Computed values

1. cobalt monoboride [No. 62], single rhodium impurity atom: r2SCAN solution energy of Rh on the Co site -0.25 eV, enthalpy of solution of Rh substituting for Co at the solubility limit 0.62 eV, ΔV per Rh-for-Co substitution 4.8 Å^3, Rh_Co–vacancy binding energy 0.16 eV